Simulation summary

freestanding (011)-oriented Hf0.5Zr0.5O2 thin film 8 cation layers thick, cut from the ferroelectric orthorhombic Pca2_1 phase, polar axis c, Hf and Zr in alternate planes, with 1 × (O²⁻ added on the positive face and O²⁻ taken off on the negative face) per 37 Å² cell by LDA on r2SCAN+rVV10 geometries (remark: not checked against measurements) => total energy of the corresponding bulk phase relative to the bulk m-phase (P21/c) 43.3 meV per cation
aqueous cleavage of the Ge-Ge bond of GeH3-GeH3 (a cluster model of germanium) by HF, extra explicit H2O: 3, etchant: 1 mol/L, pathway: direct, no adduct by DLPNO-CCSD(T)/CBS//B3LYP-D4 plus ωB97M-V/SMD solvation (remark: this method missed its lab check) => ΔG of the reactant complex vs. separated reactants (25 °C) 29.8 kJ/mol, ΔG‡ relative to separated reactants (Ge-F forming, Ge-Ge breaking, 4 H transfers, 25 °C) 171.9 kJ/mol
beta-silicon nitride, defect pair of O at the N position and interstitial O, charge q = -1, host site N (CN 3, d(N–Si) = 1.73 Å) by r²SCAN => net atomic charge from Bader analysis for one Si atom 0.7 Å from the center of the defect 3.10 e, net atomic charge from Bader analysis for one N atom 1.6 Å from the center of the defect -2.31 e, mean QTAIM charge q(N) of 2 atoms 1.7 Å from the centre of the defect -2.31 e, net atomic charge from Bader analysis for one Si atom 2.9 Å from the center of the defect 3.08 e, net atomic charge from Bader analysis for one N atom 3.1 Å from the center of the defect -2.30 e, mean QTAIM charge q(Si) of 2 atoms 3.5 Å from the centre of the defect 3.12 e
vacancy-compensated Fe-doped Pca2₁ HfO2, Fe on 12.5% of cation sites and vacancies on 3.12% of O sites, σ = 0, one Hf28Fe4O62 SQS supercell, coherent polarization reversal with polar/spacer layer exchange by HSE06 on r2SCAN+rVV10 geometries (remark: not checked against measurements; the band's highest image may be no saddle; may be too low, as this method's own top may lie elsewhere; an electronic state is unsure; another path to the same state is lower) => barrier height for polarization switching 74.7 meV per formula unit